Calculated properties

According to transition-state theory on HSE06-D3(BJ)//r2SCAN+rVV10, the reaction O-H* + Si2Cl6 → O-Si(SiCl3)Cl2* + HCl (first ligand exchange; SiCl3 = trichlorosilyl) on hydroxylated α-Al2O3(0001), with 15.3 bridging OH per nm² (1.37 nm² cell) (remark: r2SCAN+rVV10 missed its lab check on barriers; a more strongly bound state lies off this path) has a log10 of the rate constant in s⁻¹ from the adsorbed state at 100 °C of 1.9, a log10 of the rate constant in s⁻¹ from the adsorbed state at 200 °C of 4.1, a log10 of the rate constant in s⁻¹ from the adsorbed state at 300 °C of 5.5 and a log10 of the rate constant in s⁻¹ from the adsorbed state at 400 °C of 6.5. At the transition-state theory on r2SCAN+rVV10 level, the reaction P (second layer) + Ge (top layer) → P (top layer) + Ge (second layer) (direct exchange between the top two layers; the two bonded atoms swap places directly, with no adatom or vacancy to help) on clean Si(001)-(2×1) capped with a single atomic layer of Ge (2.36 nm² supercell) (remark: not checked against measurements) shows a lg(k/s⁻¹) at 400 °C of -1.1, a lg(k/s⁻¹) at 600 °C of 2.2, a lg(k/s⁻¹) at 800 °C of 4.3 and a lg(k/s⁻¹) at 1000 °C of 5.7. According to transition-state theory on HSE06-D3(BJ)//r2SCAN+rVV10 with a ωB97M-V cluster correction, the reaction Br* + H* → HBr(g) (recombinative desorption) at two neighbouring rebonded atoms at a step's foot (Si-Br and Si-H) on otherwise Cl-terminated Si(001)-(2×1) with rebonded SB steps (4.73 nm² supercell) (remark: r2SCAN+rVV10 missed its lab check on barriers; the products lie above the transition state; the saddle may be that of another motion) has a lg(k/s⁻¹) at 400 °C of -8.0, a lg(k/s⁻¹) at 600 °C of -2.9, a lg(k/s⁻¹) at 800 °C of 0.3 and a lg(k/s⁻¹) at 1000 °C of 2.5. At the transition-state theory on HSE06-D3(BJ)//r2SCAN+rVV10 level, the reaction SiHCl3(g) → SiHCl2* + Cl* (dissociative adsorption; SiHCl2 goes to the Ge atom and Cl to the Si atom) at the two atoms of one dimer (bare Si and bare Ge) on otherwise H-covered Si(001)-2×1 (2.36 nm² cell) (remark: r2SCAN+rVV10 missed its lab check on barriers) shows a log10 of the rate constant in s⁻¹ from the adsorbed state at 800 °C of 10.7 and a log10 of the rate constant in s⁻¹ from the adsorbed state at 1000 °C of 10.8. According to transition-state theory on rev-vdW-DF2//r2SCAN+rVV10, the reaction O-Zr(C5H5)(NMe2)2* → O-Zr(C5H5)(NMeCH2)* + HNMe2 (hydrogen transfer between ligands; following O-H* + ZrCp(NMe2)3 → O-Zr(C5H5)(NMe2)2* + HNMe2; the grafted Zr is bonded to two O of the surface) on m-ZrO2(-111) surface hydroxylated with 4.5 bridge-bonded OH per nm² (1.33 nm² supercell) (remark: not checked against measurements; the products lie above the transition state) has a lg(k/s⁻¹) at 100 °C of -11.7, a lg(k/s⁻¹) at 200 °C of -6.5, a lg(k/s⁻¹) at 300 °C of -3.1 and a lg(k/s⁻¹) at 400 °C of -0.7. At the transition-state theory on HSE06-D3(BJ)//r2SCAN+rVV10 level, the reaction O-SiMe3* + O3 → O-SiMe2(CH2-OOOH)* (oxidant's insertion; following O-H* + SiMe3(NMe2) → O-SiMe3* + HNMe2; the grafted Si is bonded to one O of the surface) on α-cristobalite SiO2(101) with 4.9 single silanols per nm² (1.63 nm² cell) (remark: not checked against measurements; a spin crossing wasn't calculated; one determinant describes ozone poorly) shows a log10 of the rate constant in s⁻¹ from the adsorbed state at 300 °C of 6.7 and a log10 of the rate constant in s⁻¹ from the adsorbed state at 400 °C of 7.5. At the transition-state theory on HSE06-D3(BJ)//r2SCAN+rVV10 level, the reaction Si2H6(g) → Si2H5* + H* (dissociative adsorption; Si2H5 goes to the Ge atom and H to the Si atom) at the two atoms of one dimer (bare Si and bare Ge) on clean Si0.75Ge0.25(001)-2×1, strained to the lattice of Si (−1.0%) (2.36 nm² cell) (remark: r2SCAN+rVV10 missed its lab check on barriers; one random arrangement of the alloy) shows a log10 of the rate constant in s⁻¹ from the adsorbed state at 800 °C of 10.0 and a log10 of the rate constant in s⁻¹ from the adsorbed state at 1000 °C of 10.3. According to transition-state theory on HSE06-D3(BJ)//r2SCAN+rVV10, the etch step (*Ge)(*GeH)2GeF + HF(g) + H2O(g) → (*Ge)(*GeH)GeF2 + *GeH2 + H2O(g) (HF breaking the Ge-Ge chain bond, with H2O as the proton's relay) on slab of Ge(110) whose top-layer atoms are each capped with one H (cell area 1.36 nm²) (remark: r2SCAN+rVV10 missed its lab check on barriers) has a log10 of the rate constant in s⁻¹ for reaction from the adsorbed state at 25 °C of -29.2, a log10 of the rate constant in s⁻¹ for reaction from the adsorbed state at 250 °C of -11.6 and a log10 of the rate constant in s⁻¹ for reaction from the adsorbed state at 600 °C of -2.3. At the transition-state theory on r2SCAN+rVV10 level, the reaction MoF6 → MoF5* + F* (dissociative adsorption) on bare monoclinic HfO2(-111) (1.31 nm² supercell) (remark: this method missed its lab check on barriers; a higher saddle may lie on the way; a lower path may exist; the saddle covers only a later part of the step) shows a base-10 logarithm of the rate constant (s⁻¹) at 100 °C, with the start of the path as the reference state of 3.0, a base-10 logarithm of the rate constant (s⁻¹) at 200 °C, with the start of the path as the reference state of 4.8, a base-10 logarithm of the rate constant (s⁻¹) at 300 °C, with the start of the path as the reference state of 6.1 and a base-10 logarithm of the rate constant (s⁻¹) at 400 °C, with the start of the path as the reference state of 6.9. According to transition-state theory on ωB97M-V//r2SCAN+rVV10, the ligand transfer F* + Sn(acac)2 → acac* + SnF(acac), which hands acac to a top Si atom (originally bonded to 3 N and 1 F) on (0001) face of beta-Si3N4 bearing 6.0 fluorine atoms and 6.0 NH per square nanometer (1.50 nm² supercell) (remark: r2SCAN+rVV10 missed its lab check on barriers; a lower path may exist) has a log10 of the rate constant (s⁻¹) from the adsorbed state at 150 °C of -9.6, a log10 of the rate constant (s⁻¹) from the adsorbed state at 250 °C of -5.3 and a log10 of the rate constant (s⁻¹) from the adsorbed state at 350 °C of -2.3. According to transition-state theory on rev-vdW-DF2//r2SCAN+rVV10, the reaction In (second layer) + Si (top layer) → In (top layer) + Si (second layer) (direct exchange between the top two layers; the two bonded atoms swap places directly, with no adatom or vacancy to help) on clean Si(001)-2×1 at an in-plane strain of +1.5% (2.44 nm² supercell) (remark: not checked against measurements) has a lg(k/s⁻¹) at 400 °C of 6.3, a lg(k/s⁻¹) at 600 °C of 7.9, a lg(k/s⁻¹) at 800 °C of 8.9 and a lg(k/s⁻¹) at 1000 °C of 9.6. At the transition-state theory on ωB97M-V//r2SCAN+rVV10 level, the ligand transfer F* + GaCl3 → Cl* + GaFCl2, which hands Cl to the added Al atom (originally bonded to 5 F) on alpha-AlF3 (01-12) slab with one surplus AlF3 formula unit on the surface (1.92 nm² supercell) (remark: r2SCAN+rVV10 missed its lab check on barriers; a higher saddle may lie on the way; a lower path may exist; the barrier may be largely the molecule's release from another site; the products lie above the transition state) shows a log10 of the rate constant (s⁻¹) from the adsorbed state at 150 °C of -10.5, a log10 of the rate constant (s⁻¹) from the adsorbed state at 250 °C of -5.9 and a log10 of the rate constant (s⁻¹) from the adsorbed state at 350 °C of -2.7.